First-principles data

Formula; Space group; Method; Bulk modulus [GPa]
Cd2Si; No. 225; vdW-DF2; 32
TiRhZn; P4mm; PET-OMat-S (machine-learned potential); 132
Ti2NiAu; No. 99; HSEsol; 173
Pb5S3Se2; R-3m; PBEsol; 57